| formula | space group | case | theory | remark | result | expt. |
|---|---|---|---|---|---|---|
| AlSb | R-3m | at 6 GPa | r2SCAN | - | lattice constant a 3.160 Å; c-axis lattice parameter 14.41 Å; crystallographic density D_x 5.949 g/cm^3; average nearest-neighbor distance 3.016 Å; minimum first-shell distance around Al 3.016 Å; longest center-to-vertex distance in the Al coordination polyhedron 3.160 Å | AlSb (zincblende, F-43m) at ambient pressure: density 4.22 g/cm³ |
| rhombohedral La2NiAlO6 | R-3, #148 | non-spin-polarized | PBEsol | - | calculated band gap 0.00 eV | - |
| IrIn2 | Fddd | - | r2SCAN | - | density of states N(E) averaged over approximately E_F ± 0.4 eV 0.500 states/eV per atom | - |
| monoclinic CsCrAs2S7 | C2, #5 | - | HSE06 | not the ground state | cell volume per atom 28.8 Å^3/atom | - |